DFT results

[HSE06] InBi intermetallic (P4/nmm): near-Fermi-level density of states (DOS, window half-width ≈ 0.4 eV) = 0.270 states/eV per atom
[PBEsol] TaVMn2 intermetallic (Cmmm) (remark: doubtful: it relaxed to a cell whose proportions differ from the given one's by over 8%): near-Fermi-level density of states (DOS, window half-width ≈ 0.4 eV) = 0.476 states/eV per atom, maximum zone-centre phonon frequency ω_max of the modelled cell = 345.4 1/cm
[r2SCAN] Pd3Au3Cu3In2Sn (P-1): near-Fermi-level density of states (DOS, window half-width ≈ 0.4 eV) = 0.366 states/eV per atom, ΔH_mix relative to PdAuCuIn (Pmmm) and PdAuCuSn (Pmmm) = 0.134 meV/atom
[SCAN] omega-Nb (P6/mmm): near-Fermi-level density of states (DOS, window half-width ≈ 0.4 eV) = 0.957 states/eV per atom